Simulation summary

Compound & Symmetry & Case & Method & Remark & Unrelaxed formation energy [eV] & Change of net moment [μB] \\
\hline
B$_{2}$Fe$_{5}$SiW$_{2}$ & No. 127 & neutral $\mathrm{V_{B}}$, in the boron-rich limit & DFT-r2SCAN & - & 2.06 & 0.0 \\
half-Heusler yttrium platinum antimonide & - & neutral $\mathrm{V_{Sb}}$, in the antimony-rich limit & DFT-r2SCAN & ends as Pt on Sb's site beside a vacancy of Pt & 4.67 & 1 \\